{"compound": "LiMnO2", "space_group": "I41/a", "system": "ion: Li, by: vacancy, directions: 3", "method": "a search for hops corrected in HSE06 (with a learned potential, which alone relaxed some or all structures)", "migration barrier for Li by vacancies in all three directions, by HSE06 [eV]": 0.21}